Calculated properties

* the (100) surface of tetragonal (P42/nmc) HfO2, indexed on the primitive cell, with water at a chemical potential of -1.5 eV from a free molecule's energy at 0 K, lowest termination found: r2SCAN+rVV10 (remark: not checked against measurements) water coverage 5.4 H2O per nm²
* (211) surface of antipolar orthorhombic (Pbca) ZrO2, long axis a, with water at a chemical potential of -1.0 eV from a free molecule's energy at 0 K, lowest termination found: r2SCAN+rVV10 (remark: not checked against measurements) water coverage 8.8 H2O per nm²
* the (100) surface of polar orthorhombic (Pca21) Hf0.5Zr0.5O2, polar axis c, with water at a chemical potential of -1.5 eV from a free molecule's energy at 0 K, lowest termination found: r2SCAN+rVV10 (remark: not checked against measurements) water coverage 3.9 H2O per nm²